{"formula": "the reaction CH3C(C)CHC(CH2)CH2* → CH3C(C)CC(CH2)CH2* + H* on Ru(10-15)", "xc": "harmonic transition-state theory on optB88-vdW//rev-vdW-DF2", "remark": "the same calculation in rev-vdW-DF2 missed its lab check on barriers", "log10 of the forward rate constant in s⁻¹ (200 °C)": 6.0, "log10 of the forward rate constant in s⁻¹ (300 °C)": 7.4, "log10 of the forward rate constant in s⁻¹ (400 °C)": 8.3, "log10 of the backward rate constant in s⁻¹ (300 °C, per site at unit coverages)": 7.1}